Computed values

Formula, Symmetry, Case, Functional, Remark, Result
YZr3Al8, P3m1, -, AM05, -, volume 17.9 Å³ per atom
Zr4InSiN2, P-6m2, -, GGA-PBEsol, -, resistivity at 300 K 32.8 μΩ cm
Na3InI2Cl4, P-1, +2% biaxial strain in the (001) plane, GLLB-SC, -, calculated band gap 3.84 eV
MgGeP2, P-4m2, -1% uniaxial strain along [100], r2SCAN meta-GGA, without LO-TO splitting, top optical phonon 395 cm⁻¹
MgSc2HfO6, R3, -, HSE06 hybrid DFT, -, density 5.580 g/cm³; mean distance to the nearest neighbour 2.048 Å; lattice constant a 5.309 Å; lattice constant c 14.22 Å; mean distance from the Sc site to its 6 nearest neighbours 2.126 Å
Ba2MgS2Br2, I4/mmm, -, r2SCAN meta-GGA, -, lattice constant a 4.967 Å; lattice constant c 16.71 Å; density 4.213 g/cm³; mean distance to the nearest neighbour 2.832 Å; mean distance from Br to its nearest neighbour 3.003 Å
SnSiC, P-3m1, -, r2SCAN meta-GGA, without LO-TO splitting, top optical phonon 813 cm⁻¹
HgHfF6, R-3, -, GGA-PBEsol, doubtful, lowest optical phonon at the zone centre (negative if imaginary) 45.24 cm⁻¹; birefringence (extraordinary less ordinary index) 0.011